{"compound": "HfZrO4", "space_group": "Pc", "system": "Sc on Hf's site next to interstitial H, polar orthorhombic phase, Hf and Zr in alternate (001) planes, charge -2, C1 symmetry", "method": "r2SCAN", "bond length H-Zr (at the defect) [Å]": 1.957, "net spin moment [μB]": 0}